Within r2SCAN, Os diffusion via vacancies in cubic W (Pm3̄n, cubic) (replacing tungsten, with a tungsten-site vacancy as its partner) (remark: this method missed its lab check on differences between solutes) is found to have a diffusion activation energy at the equilibrium vacancy concentration of 7.19 eV and a Q at fixed vacancy concentration of 3.42 eV.
The (V(As) + B(Ga)) complex in cubic GaAs (μ_tot(q = +1) = 0 μB, μ_tot(q = 0) = 1 μB, q = 0 in a metastable atomic configuration) was studied in HSE06, where its (1+/0) CTL above the VBM equals 1.01 eV and its (1+/0) CTL below the CBM equals 0.34 eV.
Within RPBE//rev-vdW-DF2, Al(CH₃)₃ adsorbed on Rh(211) already carrying 5.6 Cl adatoms per square nanometre (supercell area of 1.07 nm²) (remark: the same calculation in rev-vdW-DF2 missed its lab check on clean surfaces; a bond is so stretched that an adsorbate may be little more than its pieces; an adsorbed state may be short-lived; it may split as it lands) is found to have a surface binding energy of the adsorbate, Eb (negative if bound) of 0.32 eV and a coverage-induced change in adsorption energy from the clean surface (positive if weaker) of 1.09 eV.
Within G0W0@ωB97X-D3(BJ)//ωB97X-D3(BJ), gaseous ZnMe(Me-amd) (name: (N,N'-dimethylacetamidinato)(methyl)zinc) (remark: not checked against measurements) is found to have an ionisation energy of occupied level 2, counted from the highest, degenerate levels grouped of 9.3 eV, an ionisation energy of occupied level 3, counted from the highest, degenerate levels grouped of 10.1 eV, an ionisation energy of occupied level 4, counted from the highest, degenerate levels grouped of 11.4 eV, an ionisation energy of occupied level 5, counted from the highest, degenerate levels grouped of 13.0 eV, an ionisation energy of occupied level 6, counted from the highest, degenerate levels grouped of 13.5 eV and an ionisation energy of occupied level 7, counted from the highest, degenerate levels grouped of 14.0 eV.